Q: What does DFT-r2SCAN give for an O atom (neighbours Ga at 1.89 Å (which has 4 O), Zn at 1.95 Å (4 O), In at 2.18 Å (5 O), Zn at 2.21 Å (4 O); 2.48 Å from the defect) at an O vacancy holding one H (charge +1; as H on metal; the missing O was bonded to 1 Ga and 2 Zn; nearest metals Zn at 2.1 Å, Ga at 2.2 Å, Zn at 2.5 Å, Zn at 3.3 Å and Ga at 3.8 Å) in amorphous InGaZnO<sub>4</sub> with a low mass density of 5.53 g cm⁻³ (remark: not checked against measurements; a learned potential made the glass; includes a lasting rearrangement of the glass; without the cell's charged background, about 0.2 eV higher per unit of positive charge; with the core hole its sign may differ)?
A: The O 1s XPS binding energy shift (initial-state approximation) referenced to the mean of all O sites in the defect-free film is 0.76 eV and the O 1s binding energy shift without final-state effects, relative to the same atom in the absence of the defect is 0.88 eV.

Task: estimate the DFT-r2SCAN result for an O atom (bonded to 1 In and 2 Zn; to 1 In and 3 Zn without the defect; 3.58 Å from the defect) at an O vacancy (charge 0; the missing O was bonded to 1 Ga and 3 Zn; nearest metals Zn at 1.5 Å, Zn at 1.6 Å, Zn at 1.9 Å, Ga at 2.6 Å and Zn at 3.1 Å) in amorphous In-Ga-Zn oxide (In:Ga:Zn = 1:3:6) (remark: not checked against measurements; a learned potential made the glass; includes a lasting rearrangement of the glass; with the core hole its sign may differ).
Answer: O 1s XPS binding energy shift (initial-state approximation) referenced to the mean of all O sites in the defect-free film -0.83 eV and O 1s binding energy shift without final-state effects, relative to the same atom in the absence of the defect -0.44 eV

Task: estimate the DFT-r2SCAN result for an O atom (bonded to 1 Ga and 3 Zn; 2.72 Å from the defect) at an O vacancy holding one H (charge +1; as H on metal; the missing O was bonded to 1 In, 1 Ga and 2 Zn; nearest metals Zn at 2.0 Å, Zn at 2.0 Å, Ga at 2.2 Å, In at 2.9 Å and Zn at 3.1 Å) in amorphous 2:1:2 indium-gallium-zinc oxide (remark: not checked against measurements; a learned potential made the glass; includes a lasting rearrangement of the glass; without the cell's charged background, about 0.2 eV higher per unit of positive charge; with the core hole its sign may differ).
Answer: O 1s XPS binding energy shift (initial-state approximation) referenced to the mean of all O sites in the defect-free film -0.20 eV and O 1s binding energy shift without final-state effects, relative to the same atom in the absence of the defect 0.24 eV

Q: What does DFT-r2SCAN give for an O atom (bonded to 1 Ga and 2 Zn; 3.79 Å from the defect) at interstitial H (charge -1; as a hydroxyl; nearest metals In at 2.3 Å, In at 2.5 Å, Zn at 2.5 Å, In at 2.6 Å and In at 2.8 Å) in amorphous 4:2:3 indium-gallium-zinc oxide (remark: not checked against measurements; a learned potential made the glass; metals trap two of the electrons, and in HSE06 such forms are almost never as stable as charge +1; without the cell's charged background, about 0.2 eV higher per unit of positive charge; with the core hole its sign may differ)?
A: The O 1s XPS binding energy shift (initial-state approximation) referenced to the mean of all O sites in the defect-free film is -0.32 eV and the O 1s binding energy shift without final-state effects, relative to the same atom in the absence of the defect is 0.20 eV.

Task: estimate the DFT-r2SCAN result for an O atom (bonded to 1 Ga and 3 Zn; 3.02 Å from the defect) at an O vacancy (charge +2; the missing O was bonded to 1 In, 1 Ga and 1 Zn; nearest metals Ga at 1.9 Å, In at 2.1 Å, Zn at 2.3 Å, Zn at 3.2 Å and Zn at 3.3 Å) in amorphous 1:1:4 indium-gallium-zinc oxide (remark: not checked against measurements; a learned potential made the glass; includes a lasting rearrangement of the glass; without the cell's charged background, about 0.2 eV higher per unit of positive charge; with the core hole its sign may differ).
Answer: O 1s XPS binding energy shift (initial-state approximation) referenced to the mean of all O sites in the defect-free film 0.83 eV and O 1s binding energy shift without final-state effects, relative to the same atom in the absence of the defect 0.20 eV

Task: estimate the DFT-r2SCAN result for an O atom (bonded to 4 Zn; 3.78 Å from the defect) at interstitial H (charge -1; as a hydroxyl; nearest metals Zn at 2.2 Å, In at 2.4 Å, Zn at 2.5 Å, In at 2.6 Å and Zn at 2.6 Å) in a-In-Zn-O (cation ratio In:Zn = 1:3) (remark: not checked against measurements; a learned potential made the glass; it may ionize in a larger cell; metals trap two of the electrons, and in HSE06 such forms are almost never as stable as charge +1; includes a lasting rearrangement of the glass; without the cell's charged background, about 0.2 eV higher per unit of positive charge; with the core hole its sign may differ).
Answer: O 1s XPS binding energy shift (initial-state approximation) referenced to the mean of all O sites in the defect-free film 0.13 eV and O 1s binding energy shift without final-state effects, relative to the same atom in the absence of the defect 0.03 eV

Q: What does DFT-r2SCAN give for an O atom (bonded to 2 Ga and 1 Zn; 3.83 Å from the defect) at an O vacancy holding one H (charge -1; as H on metal; the missing O was bonded to 1 Ga and 3 Zn; nearest metals Ga at 1.6 Å, Zn at 1.6 Å, Ga at 2.0 Å, Ga at 3.2 Å and Ga at 3.3 Å) in amorphous 1:3:2 indium-gallium-zinc oxide (remark: not checked against measurements; a learned potential made the glass; it may ionize in a larger cell; metals trap two of the electrons, and in HSE06 such forms are almost never as stable as charge +1; without the cell's charged background, about 0.2 eV higher per unit of positive charge; with the core hole its sign may differ)?
A: The O 1s XPS binding energy shift (initial-state approximation) referenced to the mean of all O sites in the defect-free film is -0.32 eV and the O 1s binding energy shift without final-state effects, relative to the same atom in the absence of the defect is -0.11 eV.

Q: What does DFT-r2SCAN give for an O atom (bonded to 2 In and 2 Zn; 2.90 Å from the defect) at interstitial H (charge -1; as a hydroxyl; nearest metals Zn at 2.3 Å, Zn at 2.5 Å, In at 2.6 Å, In at 2.6 Å and In at 2.9 Å) in amorphous 3:1:2 indium-gallium-zinc oxide (remark: not checked against measurements; a learned potential made the glass; it may ionize in a larger cell; metals trap two of the electrons, and in HSE06 such forms are almost never as stable as charge +1; without the cell's charged background, about 0.2 eV higher per unit of positive charge; with the core hole its sign may differ)?
A: The O 1s XPS binding energy shift (initial-state approximation) referenced to the mean of all O sites in the defect-free film is -0.17 eV and the O 1s binding energy shift without final-state effects, relative to the same atom in the absence of the defect is 0.05 eV.

Q: What does DFT-r2SCAN give for an O atom (bonded to 2 In and 2 Ga; 2.73 Å from the defect) at an O vacancy holding one H (charge +1; as H on metal; the missing O was bonded to 1 In and 2 Ga; nearest metals Ga at 1.8 Å, Ga at 2.2 Å, In at 2.5 Å, Ga at 2.8 Å and In at 3.6 Å) in a-In-Ga-O (cation ratio In:Ga = 1:1) (remark: not checked against measurements; a learned potential made the glass; without the cell's charged background, about 0.2 eV higher per unit of positive charge; with the core hole its sign may differ)?
A: The O 1s XPS binding energy shift (initial-state approximation) referenced to the mean of all O sites in the defect-free film is 0.15 eV and the O 1s binding energy shift without final-state effects, relative to the same atom in the absence of the defect is 0.04 eV.

Q: What does DFT-r2SCAN give for an O atom (bonded to 1 In and 2 Ga; 3.27 Å from the defect) at an O vacancy (charge +2; the missing O was bonded to 2 In and 1 Ga; nearest metals In at 2.1 Å, Ga at 2.4 Å, In at 2.8 Å, In at 3.1 Å and In at 3.5 Å) in a-In-Ga-O (cation ratio In:Ga = 3:1) (remark: not checked against measurements; a learned potential made the glass; includes a lasting rearrangement of the glass; without the cell's charged background, about 0.2 eV higher per unit of positive charge; with the core hole its sign may differ)?
A: The O 1s XPS binding energy shift (initial-state approximation) referenced to the mean of all O sites in the defect-free film is 0.16 eV and the O 1s binding energy shift without final-state effects, relative to the same atom in the absence of the defect is -0.17 eV.

Task: estimate the DFT-r2SCAN result for an O atom (bonded to 3 Ga; 3.17 Å from the defect) at an O vacancy holding one H (charge -1; as H on metal; the missing O was bonded to 2 Ga and 2 Zn; nearest metals Ga at 1.4 Å, Ga at 1.7 Å, Ga at 2.1 Å, Ga at 3.0 Å and Ga at 3.6 Å) in a-Ga-Zn-O (cation ratio Ga:Zn = 5:1) (remark: not checked against measurements; a learned potential made the glass; metals trap two of the electrons, and in HSE06 such forms are almost never as stable as charge +1; without the cell's charged background, about 0.2 eV higher per unit of positive charge; with the core hole its sign may differ).
Answer: O 1s XPS binding energy shift (initial-state approximation) referenced to the mean of all O sites in the defect-free film 0.45 eV and O 1s binding energy shift without final-state effects, relative to the same atom in the absence of the defect 0.01 eV

Task: estimate the DFT-r2SCAN result for an O atom (bonded to 1 In, 1 Ga and 2 Zn; 3.20 Å from the defect) at an O vacancy holding two H (charge 0; as two H on metals; the missing O was bonded to 1 In and 3 Zn; nearest metals Zn at 1.9 Å, Zn at 1.9 Å, In at 2.1 Å, Zn at 2.2 Å and In at 3.6 Å) in amorphous 5:1:6 indium-gallium-zinc oxide (remark: not checked against measurements; a learned potential made the glass; with the core hole its sign may differ).
Answer: O 1s XPS binding energy shift (initial-state approximation) referenced to the mean of all O sites in the defect-free film 0.15 eV and O 1s binding energy shift without final-state effects, relative to the same atom in the absence of the defect -0.04 eV

Q: What does DFT-r2SCAN give for an O atom (bonded to 2 In and 2 Zn; 2.93 Å from the defect) at an O vacancy (charge +2; the missing O was bonded to 4 In; nearest metals In at 2.1 Å, In at 2.2 Å, In at 2.4 Å, In at 2.8 Å and In at 3.6 Å) in a-In-Zn-O (cation ratio In:Zn = 5:1) (remark: not checked against measurements; a learned potential made the glass; without the cell's charged background, about 0.2 eV higher per unit of positive charge; with the core hole its sign may differ)?
A: The O 1s XPS binding energy shift (initial-state approximation) referenced to the mean of all O sites in the defect-free film is 0.03 eV and the O 1s binding energy shift without final-state effects, relative to the same atom in the absence of the defect is -0.03 eV.

Task: estimate the DFT-r2SCAN result for an O atom (bonded to 1 Ga and 2 Zn; 3.40 Å from the defect) at interstitial H (charge +1; as a hydroxyl; nearest metals Zn at 2.4 Å, Zn at 2.6 Å, Zn at 2.6 Å, Zn at 2.6 Å and Zn at 2.7 Å) in a-Ga-Zn-O (cation ratio Ga:Zn = 1:5) (remark: not checked against measurements; a learned potential made the glass; without the cell's charged background, about 0.2 eV higher per unit of positive charge; with the core hole its sign may differ).
Answer: O 1s XPS binding energy shift (initial-state approximation) referenced to the mean of all O sites in the defect-free film -0.14 eV and O 1s binding energy shift without final-state effects, relative to the same atom in the absence of the defect -0.02 eV

Task: estimate the DFT-r2SCAN result for an O atom (bonded to 3 In; 2.66 Å from the defect) at an O vacancy holding one H (charge -1; as H on metal; the missing O was bonded to 3 In; nearest metals In at 1.8 Å, In at 2.0 Å, In at 2.5 Å, Zn at 2.6 Å and In at 3.6 Å) in amorphous In-Ga-Zn oxide (In:Ga:Zn = 3:1:1) (remark: not checked against measurements; a learned potential made the glass; metals trap two of the electrons, and in HSE06 such forms are almost never as stable as charge +1; without the cell's charged background, about 0.2 eV higher per unit of positive charge; with the core hole its sign may differ).
Answer: O 1s XPS binding energy shift (initial-state approximation) referenced to the mean of all O sites in the defect-free film -0.31 eV and O 1s binding energy shift without final-state effects, relative to the same atom in the absence of the defect -0.03 eV

Task: estimate the DFT-r2SCAN result for an O atom (bonded to 1 In and 2 Ga; 2.58 Å from the defect) at an O vacancy (charge +2; the missing O was bonded to 2 Ga and 1 Zn; nearest metals Zn at 1.6 Å, Ga at 2.4 Å, Ga at 2.7 Å, Zn at 3.5 Å and Ga at 3.5 Å) in amorphous 2:3:1 indium-gallium-zinc oxide (remark: not checked against measurements; a learned potential made the glass; without the cell's charged background, about 0.2 eV higher per unit of positive charge; with the core hole its sign may differ).
Answer: O 1s XPS binding energy shift (initial-state approximation) referenced to the mean of all O sites in the defect-free film -0.08 eV and O 1s binding energy shift without final-state effects, relative to the same atom in the absence of the defect 0.36 eV